At the SevenNet-l3i5 (machine-learned potential) level, Sn7S2Se5 [C2/m, no. 12] shows a ΔH_f of -0.4 eV atom⁻¹.

At the DFT (PBE) level, SnGeSi4O12 [C2] shows a ΔH_f of -2.2 eV atom⁻¹.

According to r2SCAN meta-GGA, ScGaO3 [R3c] has a ΔH_f of -2.9 eV atom⁻¹.

According to SevenNet-0 (machine-learned potential), fluorite-type nickel disilicide has a ΔH_f of -0.4 eV atom⁻¹. As measured, it has a formation enthalpy of -94.2 kJ/mol (298 K).

According to DFT (PBE), Pt2Mo-type VNi2 [Immm, no. 71] (remark: doubtful: it includes the strain energy of another functional's geometry) has a ΔH_f of -0.2 eV atom⁻¹.

At the DFT (PBE) level, cubic CsO4Cl shows a ΔH_f of -0.7 eV atom⁻¹. Measurements on CsO4Cl (Pnma) find a formation enthalpy of -443.1 kJ/mol (298 K).

According to PBE+D3(BJ), Hf2TiS6 [C2/m, no. 12] has a ΔH_f of -1.6 eV atom⁻¹.

According to SevenNet-l3i5 (machine-learned potential), ordered In0.5Ga1.5NAs [Pm, no. 6] has a ΔH_f of -0.1 eV atom⁻¹.